DFT results

* Si(100)-(2×1) with the dangling bond of every dimer atom saturated by one H, O atom (in C3H9HfO3; bonded to C and Hf; one of 3 alike) of the adsorbed product of the step Si-H* + Hf(OMe)4 → Si-Hf(OMe)3* + MeOH, at a coverage of 0.85/nm²: r²SCAN on r²SCAN+rVV10 geometries (remark: the product may have lower forms) Bader atomic charge q(O) in the electronic ground state -1.24 e, final-state Bader charge of O, including the core-hole charge -0.71 e, Bader electrons gained by the adsorbate upon core-hole creation (overestimates the charge transfer) 0.25, spread of the O 1s initial-state shifts across like atoms (highest minus lowest) 0.08 eV
* a-InGaZnO4 obtained at a quenching rate of 3 K ps⁻¹, O atom (bonded to 2 In and 1 Ga; 3.97 Å from the defect) at interstitial H (charge +1; as a hydroxyl; nearest metals Zn at 2.4 Å, In at 2.7 Å, Zn at 2.9 Å, Ga at 3.0 Å and Zn at 3.0 Å): HSE06 on r²SCAN geometries (remark: such values missed their lab check; a learned potential made the glass; includes a lasting rearrangement of the glass) ¹⁷O NMR quadrupolar coupling parameter C_Q 5.59 MHz
* sublimation Li2(hmds)2(C4H10O)2(s) → Li2(hmds)2(C4H10O)2(g) (C4H10O has SMILES CCOCC), molecular crystal, SG P-4n2, 2 f.u./primitive cell: r²SCAN+rVV10//rev-vdW-DF2 (remark: the same calculation in rev-vdW-DF2 missed its lab check on differences between like compounds) ΔE_sub (static, no vibrations) 152.3 kJ/mol, Δ_subH at 298 K (approximated by static Δ_subE − 2RT) 147.4 kJ/mol
* monoclinic (P21/c) HfO2 with Ti on 6.25% of the cation sites, clamped to the polar phase's (001) plane at 0% biaxial strain, in its own lowest orientation, one quasi-random Hf30Ti2O64 cell: r²SCAN+rVV10 effective coordination number (ECN) of Ti 5.9, mean Ti bond length 2.016 Å, effective coordination number (ECN) of Hf 6.8, mean Hf bond length 2.124 Å, effective coordination number (ECN) of O 3.4, mean O bond length 2.117 Å
* substitutional C on the N site (C_N) in freestanding monolayer h-BN: r²SCAN+rVV10 (remark: not checked against measurements) formation energy when neutral (from graphite and N2 gas) 4.47 eV
* nickel silicide (NiSi) (Pnma, #62), paired Ni and Si vacancies: r2SCAN (remark: this method missed its lab check on diffusion in compounds) effective defect formation energy in the stoichiometric compound at 300 °C 2.38 eV
* reaction MoCp(CO)2* → Mo(CO)2* + (Cp)* on Mo(111): r²SCAN+rVV10//rev-vdW-DF2 (remark: this method puts whole depositions too far uphill) reaction energy for separately adsorbed reactants and products 0.07 eV
* a-InGaZnO (In:Ga:Zn = 1:2:1), Ga atom (with a share of the trapped electrons; neighbours O at 1.87, 1.87 and 1.91 Å; nearest metal In at 2.67 Å; 1.76 Å from the defect) at an O vacancy (charge 0; the missing O was bonded to 1 In, 2 Ga and 1 Zn; nearest metals In at 1.4 Å, Ga at 1.8 Å, Zn at 2.5 Å, Ga at 2.5 Å and Ga at 3.5 Å): r2SCAN (remark: a learned potential made the glass) defect-induced increase in the s-electron population of the atom's sphere 0.08